We ran rev-vdW-DF2 on CHCCHCHCO on the (111) surface of platinum and found that its shortest interfacial C–Pt bond, adsorbate C to surface Pt is 1.99 Å, its d_max(C-H) within the adsorbate is 1.10 Å, its r_max(C–C), adsorbate-internal bonds is 1.51 Å and its C–O bond length in the adsorbate is 1.20 Å.
We ran DFT (r2SCAN) on tin in place of an zirconium atom in amorphous Ni50Zr50 (mean over sites) (remark: a learned potential made the glass) and found that its QTAIM charge of Sn is -0.46 e, its atoms-in-molecules (AIM) volume of Sn is 22.3 Å^3, its atomic magnetic moment of Sn is 0 Bohr magnetons and its nearest-neighbour distance from Sn is 2.58 Å.